Y2Sb in P4/nmm, (001) surface, 8.4 Å film
functional: DFT-HSE06
density of states within about 0.2 eV of the Fermi level: 0.747 states/eV per atom

MgPd₄Sn₂Y(101̄0) in R3̄m, film thickness 4.0 Å
functional: DFT-PBEsol
density of states within about 0.2 eV of the Fermi level: 0.593 states/eV per atom

HgGa2Se3Te in P1, Li substituting for Hg, 1 in 5
functional: DFT-PBEsol
substitution energy: -0.73 eV

C₃N₂Zr₅ in R3̄m, neutral Vac(Zr) center (site 2 of 3), supercell size: 40 atoms, reference: pure elements
functional: OFR2
remark: doubtful: it includes the strain energy of another functional's geometry
formation energy: 5.96 eV

BPt in Fmmm
functional: LAK
density of states within about 0.4 eV of the Fermi level: 0.111 states/eV per atom

Ba₂Ge₂Mg₆Si in Amm2
functional: DFT-PBEsol
computed band gap: 0.00 eV

AgGa6Sn in P4/mmm, neutral Sn vacancy, 32-atom cell
functional: r2SCAN+rVV10
density of states within about 0.4 eV of the Fermi level: 0.371 states/eV per atom

Pt₃Si in Pnma, Co(Pt) center (site 2 of 2), substituted fraction x = 1/24
functional: DFT-HSE06
remark: doubtful: it includes the strain energy of another functional's geometry
substitution energy: 0.19 eV

Co₄NiV₄ in I4/mmm
functional: PET-OMat-S (machine-learned potential)
shear modulus (Hill average): 75.04 GPa
Young's modulus (Hill average): 201.3 GPa
elastic constant C11: 294.0 GPa
elastic constant C12: 156.0 GPa
elastic constant C13: 186.6 GPa
elastic constant C33: 253.6 GPa

AsCdPbSb in Cc
functional: DFT-HSE06
remark: doubtful: it includes the strain energy of another functional's geometry
formation energy: -0.01 eV/atom

2H delafossite AlCuO₂(101̄0), film thickness 12.3 Å
functional: DFT-HSE06
mean distance to the nearest neighbour: 1.856 Å
distance between the film's outermost nuclei: 11.69 Å
shortest distance between two atoms: 1.809 Å

I₆LaNaTl₂ in R3, Zn(Na) center, substituted fraction x = 1/4
functional: DFT-HSE06
computed widest gap near the Fermi level: 1.631 eV
computed gap between filled and empty levels: 1.179 eV
net spin moment of the cell: 1 μB
largest spin moment on one atom: 0.318 μB

Rh₅SiTi₂ in Pbam
functional: DFT-r2SCAN
density of states within about 0.4 eV of the Fermi level: 0.393 states/eV per atom

CuTe₄Y₅(110) in I4/m, film thickness 20.1 Å
functional: DFT (LDA)
remark: doubtful: it includes the strain energy of another functional's geometry
surface energy: 0.74 J/m2

SrGa2Al in Pnma, (110) surface, 9.1 Å film
functional: r2SCAN+D3(BJ)
work function: 3.52 eV

Ni₃PdPt in Pm
functional: MS1
density of states within about 0.4 eV of the Fermi level: 0.608 states/eV per atom
spin polarisation near the Fermi level: -38.82 %
largest spin moment on one atom: 1.111 μB

Pb7S2Se3Te2 in P-1, Sb substituting for Se (site 1 of 2), 1 in 6
functional: r2SCAN+rVV10
substitution energy: 1.97 eV

AlFeLa₂O₆ in R3̄
functional: DFT-PBEsol
remark: not the ground state
largest spin moment on one atom: 3.879 μB

Al₃LaPt₂ in P6/mmm, neutral Vac(La) center, 36 atoms per supercell
functional: DFT-r2SCAN
density of states within about 0.4 eV of the Fermi level: 0.478 states/eV per atom

Ca₃Ge₂In₃Rh, (101̄0) surface slab, ≈13-Å-thick layer, indices in the ordered crystal's lattice basis
functional: DFT-HSE06
computed band gap: 0.00 eV

AlPtNi12Cu2 in I4/mmm
functional: DFT-PBEsol
formation energy: -0.11 eV/atom

AuMgPdZn in F4̄3m
functional: r2SCAN+SOC
density of states within about 0.2 eV of the Fermi level: 0.300 states/eV per atom
mean Fermi velocity: 11.35 10⁵ m/s

Pt₅Ru₃(110) in P4/mmm, film thickness 9.6 Å
functional: DFT-PBEsol
surface energy: 2.66 J/m2

ZrB2, (10-11) film, about 13 Å thick, with Hf for the outermost Zr
functional: DFT-PBEsol
density of states within about 0.2 eV of the Fermi level: 0.210 states/eV per atom